Task: estimate the r2SCAN+rVV10 result for initially bare rutile TiO2(110), after adsorbing 5.2 HBr per nm² (1.15 nm² cell) (remark: a rebuilt layer, which a real surface needn't reach; sensitive to the slab's thickness).
Answer: r(H-O), average bond length for added H atoms bonded to 1 O 0.990 angstrom